crystal & space group & case & method & result \\
\hline
Cu3Au-type PdCu$_3$ & - & point defect $\mathrm{As_{Cu}}$, with 16.7% arsenic & LDA & density of electronic states g(E) within roughly 0.4 eV on either side of the Fermi level 0.366 states/eV per atom \\
Pb3SnS4 & P21/m & (010) surface, 10.3 Å film & HSEsol & EA 3.5 eV \\